Simulation summary

CsLaSn2O6 in P4/mmm, -1.5% uniaxial strain along [001], other dimensions held; r2SCAN+rVV10; theoretical smallest direct gap 2.225 eV
Sc₂TiN₃ in Cmmm; r2SCAN; volume 10.7 Å³/atom
Pt₂Cu₄Al₉ in P-3m1; SevenNet-0 (machine-learned potential); energy of formation -0.49 eV/atom
CF₄ in C2/c, P = 8 GPa; vdW-DF-C09; lowest optical phonon at the zone centre (negative if imaginary) 98.67 cm⁻¹
TiSnSe₄O₁₂ in P-1; PBEsol; theoretical smallest direct gap 2.886 eV
V₅Ru₄Co in P4/mmm, ε_biax = -1.5% in the (001) plane; r2SCAN; theoretical band gap 0.00 eV
IrPd₅Ni₆ in Pmm2; PBEsol; density of states within about 0.4 eV of the Fermi level 1.646 states/eV per atom; spin polarisation near the Fermi level -43.54 %; largest spin moment on one atom 0.803 μB
PbSn₄Te₅ in C2/m; PBEsol; energy of formation -0.31 eV/atom
Ni12MgSi3 in P4/mmm; SevenNet-0 (machine-learned potential); bulk modulus 178 GPa
HfTaNb in P3m1; r2SCAN (remark: without LO-TO splitting); top optical phonon 144 cm-1
PdS2O5 in C2/c, +2.4% biaxial strain in the (010) plane; r2SCANh; theoretical smallest direct gap 2.068 eV
ordered Hg₀.₇₅Zn₀.₂₅Te in Amm2; r2SCAN; volume 33.7 Å³/atom